When the reaction W(CO)5* → W(CO)4* + CO* (further dissociation; following W(CO)6 → W(CO)5* + CO*; the grafted W is bonded to four Cu of the surface) on bare Cu(111) (0.88 nm² cell) is calculated with RPBE//r²SCAN+rVV10 (remark: not checked against measurements), the net energy change on reaction, ΔE is 0.57 eV.